Calculated properties

monoclinic hafnium oxide, C–Mg complex (C_O–Mg_Hf), charge -1, spin 1/2, on the O site with 3 Hf at a mean 2.08 Å, about C1 symmetry, nucleus: O with 1 C at 1.39 Å, 1 Mg at 2.12 Å and 2 Hf at 2.22 to 2.72 Å, 1.39 Å from the atom with the most spin | HSE (remark: this charge is never the stable one) | p-orbital spin population in the atom's PAW sphere: 0.078 electrons